Task: estimate the PBEsol on HSE06 geometries result for an oxygen divacancy (V_O–V_O) in alpha-quartz germanium(IV) oxide (charge -1, spin 1/2, about C2 symmetry, nucleus: O with 2 Ge at 1.71 to 1.83 Å, 1.83 Å from the atom with the most spin, mean of 2 alike).
Answer: ¹⁷O hyperfine coupling (Axx + Ayy + Azz)/3 1.11 MHz, ¹⁷O axial hyperfine parameter b with A∥ = a + 2b -3.97 MHz, ¹⁷O quadrupole coupling constant -7.20 MHz and net spin within the atom's Voronoi cell 0.023 electrons

Task: estimate the transition-state theory on ωB97M-V//r2SCAN+rVV10 result for the reaction Ru(CO)3(dmbd·H)* + H2 → RuH(CO)3* + dmbd·H2 on amorphous Ta2O5 with 4.7 OH per nm², carrying the product of O-H* + Ru(dmbd)(CO)3 → O-Ru(CO)3(dmbd·H)* (1.27 nm² surface unit cell, gas-phase pressure of 10 Pa) (remark: not checked against measurements; a higher saddle may lie on the way; one patch of a glass that a learned potential made; the precursor's own reaction is doubtful; the slab has a lower form).
Answer: kB T² d ln k/dT for the reaction from the adsorbed state at 250 °C 0.74 eV, log10 of the rate constant from the adsorbed state in s⁻¹ at 250 °C 3.5, log10 kr (reverse reaction, kr in s⁻¹) at 250 °C 4.6 and log10 γ (γ = reaction probability per collision) at 250 °C -8.7

Task: estimate the B2GP-PLYP-D3(BJ)//ωB97X-D3(BJ) result for the gas-phase dissociative electron attachment e⁻ + B(vinyl)Cl2 → BCl2⁻ + C2H3 (remark: not checked against measurements).
Answer: Eth (thermochemical, 0 K) 3.74 eV

Q: What does r2SCAN with HSE06 band edges + a polaron self-interaction correction give for an Al substitutional on Zr in ZrSiO4 (zirconium(IV) silicate) (I41/amd) (remark: a charge may not be stable; such peaks were too low in GaN; this method missed its lab check on levels)?
A: The peak emission energy Eem for electron capture at charge 0 (if radiative) is 4.02 eV.

Q: What does HSE06 on r2SCAN+rVV10 geometries give for the tetragonal polymorph of Hf0.5Zr0.5O2 (P42/nmc) (in-plane lattice fixed to the polar phase's (001) plane at -2% biaxial strain, most stable orientation of this phase, one Hf16Zr16O64 special quasirandom structure) (remark: not checked against measurements)?
A: The theoretical band gap Eg is 5.85 eV.

Q: What does BEEF-vdW on rev-vdW-DF2 geometries give for an ordered monolayer of the silanetriol C12H28O3Si (O-H* + R-Si(OH)3 → O-Si(OH)2R* + H2O, R = dodecyl) on β-Si3N4(0001) with OH at 6.0 × 10¹⁴ cm⁻² and NH at 6.0 × 10¹⁴ cm⁻² (4 molecules/nm², 2 per cell) (remark: this kind of calculation missed its lab check; such changes were mostly too negative; the silanes aren't cross-linked)?
A: The vacuum level shift ΔE_vac on coating, excluding band bending is -1.61 eV.

Task: estimate the HSE06 result for a Zr substitutional on Ta in LiNbO3-type lithium metatantalate.
Answer: highest stable charge q 3 e and lowest stable net charge -1 e

Task: estimate the r2SCAN+rVV10//rev-vdW-DF2 result for WOI4 on Si-terminated tetragonal WSi2(112) (remark: the same calculation in rev-vdW-DF2 missed its lab check; the surface itself rearranges; some starts fell apart, so it may be short-lived).
Answer: adsorption energy ΔE_ads (exothermic negative) -4.11 eV and formation energy referenced to solid W and gas-phase HI, H2O and H2 -5.14 eV

Q: What does ωB97M-V//ωB97X-D3(BJ) give for gaseous C7H7O (SMILES COc1cc[c]cc1) (remark: not checked against measurements; a ground state's spin is unsure)?
A: The adiabatic ionization energy (AIE) is 8.03 eV.

Task: estimate the r2SCAN + SOC result for CsTe2O6 (Fd-3m) (r2SCAN-relaxed structure) (remark: its Fermi surface is small, so slight doping could change this greatly).
Answer: areal ballistic conductance for transport normal to the (001) plane 0.0443 ×10¹⁵ S/m², areal ballistic conductance for transport normal to the (110) plane 0.0485 ×10¹⁵ S/m² and areal ballistic conductance for transport normal to the (111) plane 0.0500 ×10¹⁵ S/m²

Q: What does ωB97M-V//ωB97X-D3(BJ) give for GeF2I2⁺ → I⁺ + GeF2I in the gas phase (remark: not checked against measurements)?
A: The energy change on dissociation at 0 K is 2.66 eV.

Task: estimate the ωB97M-V//ωB97X-D3(BJ) result for the SbH(NCO) + H⁺ + 2e⁻ channel in the electron ionization of gas-phase SbH2(NCO) (remark: not checked against measurements).
Answer: Eth (thermochemical, 0 K) 16.13 eV